First-principles data

formula	system	method	remark	result
a-InGaZnO4 model prepared by cooling at 3 K/ps	O atom (neighbours Ga at 2.00 Å (which has 5 O), Zn at 2.10 Å (4 O), In at 2.14 Å (5 O), In at 2.43 Å (6 O); 1.91 Å from the defect) at an O vacancy (charge +2; the missing O was bonded to 2 In and 2 Ga; nearest metals Ga at 2.0 Å, Ga at 2.3 Å, In at 2.5 Å, In at 2.5 Å and Ga at 3.0 Å), 1 eV broadening, energy scale calibrated to ZnO's measured peak	r2SCAN with half a core hole	not checked against measurements; a learned potential made the glass	maximum cross-section σ_max of the 1st of 3 O K-edge absorption peaks 1.41 Mb; O K-edge absorption cross section at the 2nd of 3 peaks 0.74 Mb; photoabsorption cross-section σ at the 3rd of 3 O K-edge peaks 0.51 Mb
a-In–Ga–Zn–O with cation ratio In:Ga:Zn = 3:2:1	O atom (neighbours Ga at 1.81 Å (which has 4 O), In at 2.07 Å (5 O), In at 2.13 Å (6 O); 3.73 Å from the defect) at an O vacancy (charge 0; the missing O was bonded to 2 In, 1 Ga and 1 Zn; nearest metals Ga at 1.5 Å, In at 2.1 Å, In at 2.6 Å, Zn at 2.9 Å and Zn at 3.0 Å), 1 eV broadening, energy scale calibrated to ZnO's measured peak	LAK with a full core hole on r2SCAN geometries	not checked against measurements; a learned potential made the glass	maximum cross-section σ_max of the 1st of 2 O K-edge absorption peaks 0.79 Mb; O K-edge absorption cross section at the 2nd of 2 peaks 0.69 Mb